SiO2 layer on the (110) surface of silicon, interstitial H (charge +1; 0.6 Å into the Si from the interface; nearest its centre are H at 0.0 Å, Si at 1.6 Å and Si at 1.6 Å) in a stack
functional: PBEsol on HSE06 geometries
remark: atoms' shifts narrowly missed their lab check; one small model of the interface
defect-induced initial-state ΔEB(Si 2p) for one atom at a distance of 3.2 Å from the defect center: 0.43 eV
average initial-state Si 2p BE shift due to the defect for 2 atoms 3.3 Å from its center: 0.51 eV
defect-induced initial-state O 1s binding-energy shift for one atom 3.7 Å from the defect center (lower-valued of 2 site types at that distance): 0.29 eV
defect-induced initial-state O 1s binding-energy shift for one atom 3.7 Å from the defect center (higher-valued of 2 site types at that distance): 0.45 eV
defect-induced initial-state ΔEB(Si 2p) for one atom at a distance of 3.7 Å from the defect center: 0.33 eV
defect-induced initial-state ΔEB(O 1s) for one atom at a distance of 3.9 Å from the defect center: 0.30 eV

SiO2/Si0.75Ge0.25(001) system with the in-plane lattice parameter fixed to that of Si, Si dangling bond (backed by two Si and one Ge, a centre of the Pb family) (charge -1; 0.7 Å into the Si0.75Ge0.25 from the interface; nearest its centre are Si at 0.0 Å, Si at 2.3 Å and Si at 2.3 Å) in a stack
functional: PBEsol on HSE06 geometries
remark: atoms' shifts narrowly missed their lab check; one small model of the interface; the alloy is an ordered stand-in
defect-induced initial-state Si 2p binding-energy shift for one atom 4.2 Å from the defect center (higher-valued of 2 site types at that distance): -0.28 eV

Si0.75Ge0.25(001) channel strained to Si with HfO2/SiO2 as gate dielectric, Si dangling bond (backed by one Ge, one O and one Si) with added S (charge +1; at the Si0.75Ge0.25/SiO2 interface at the channel's upper face; nearest its centre are S at 1.0 Å, Si at 1.0 Å and O at 2.3 Å) in a stack
functional: PBEsol on HSE06 geometries
remark: atoms' shifts narrowly missed their lab check; one small model of the interface; the alloy is an ordered stand-in; the defect has rebonded away from its first site
defect-induced initial-state ΔEB(Si 2p) for one atom at a distance of 3.3 Å from the defect center: 0.90 eV
defect-induced initial-state ΔEB(Si 2p) for one atom at a distance of 3.5 Å from the defect center: 0.92 eV
defect-induced initial-state ΔEB(O 1s) for one atom at a distance of 3.7 Å from the defect center: 0.15 eV
defect-induced initial-state ΔEB(O 1s) for one atom at a distance of 3.8 Å from the defect center: 0.49 eV
defect-induced initial-state Si 2p binding-energy shift for one atom 3.9 Å from the defect center (lower-valued of 2 site types at that distance): 0.08 eV
mean initial-state Si 2p core-level shift (CLS) in binding energy due to the defect for 2 atoms at 3.9 Å from its centre (higher in value of 2 inequivalent sets there): 0.29 eV

m-HfO2(001) on a-SiO2, O vacancy (charge 0; 1.9 Å into the amorphous SiO2 from the interface; nearest its centre are Si at 1.4 Å, Si at 1.4 Å and O at 2.4 Å) in a stack
functional: PBEsol on HSE06 geometries
remark: atoms' shifts narrowly missed their lab check; one small model of the interface
defect-induced initial-state Si 2p binding-energy shift for one atom 1.4 Å from the defect center (lower-valued of 2 site types at that distance): -0.11 eV
defect-induced initial-state Si 2p binding-energy shift for one atom 1.4 Å from the defect center (higher-valued of 2 site types at that distance): -0.03 eV
defect-induced initial-state O 1s binding-energy shift for one atom 2.4 Å from the defect center (lower-valued of 2 site types at that distance): -0.07 eV
mean initial-state O 1s core-level shift (CLS) in binding energy due to the defect for 2 atoms at 2.4 Å from its centre (higher in value of 2 inequivalent sets there): 0.16 eV
defect-induced initial-state ΔEB(O 1s) for one atom at a distance of 2.5 Å from the defect center: 0.04 eV
defect-induced initial-state ΔEB(O 1s) for one atom at a distance of 2.7 Å from the defect center: -0.07 eV

SiO2 on 4H-SiC(1-100), interstitial C (charge 0; 0.9 Å into the 4H-SiC from the interface; nearest its centre are C at 0.0 Å, C at 1.4 Å and C at 1.5 Å) in a stack
functional: PBEsol on HSE06 geometries
remark: atoms' shifts narrowly missed their lab check; one small model of the interface; includes a wider rearrangement of the stack; atoms move off their sites
mean initial-state Si 2p core-level shift (CLS) in binding energy due to the defect for 2 atoms at 3.1 Å from its centre (higher in value of 2 inequivalent sets there): 0.26 eV
defect-induced initial-state C 1s binding-energy shift for one atom 3.2 Å from the defect center (lower-valued of 2 site types at that distance): -0.20 eV
defect-induced initial-state C 1s binding-energy shift for one atom 3.2 Å from the defect center (higher-valued of 2 site types at that distance): 0.05 eV

Si(001)/SiO2/HfO2 stack, interstitial O (charge 0; 6.5 Å into the Si from the Si/SiO2 interface at the channel's upper face; nearest its centre are O at 0.0 Å, Si at 1.6 Å and Si at 1.6 Å) in a stack
functional: PBEsol on HSE06 geometries
remark: atoms' shifts narrowly missed their lab check; one small model of the interface
average initial-state Si 2p BE shift due to the defect for 2 atoms 1.6 Å from its center: 0.20 eV
average initial-state Si 2p BE shift due to the defect for 2 atoms 3.0 Å from its center: -0.18 eV
average initial-state Si 2p BE shift due to the defect for 2 atoms 3.1 Å from its center: -0.17 eV
average initial-state Si 2p BE shift due to the defect for 2 atoms 3.2 Å from its center: -0.15 eV
defect-induced initial-state ΔEB(Si 2p) for one atom at a distance of 3.7 Å from the defect center: 0.06 eV
defect-induced initial-state ΔEB(Si 2p) for one atom at a distance of 3.8 Å from the defect center: 0.06 eV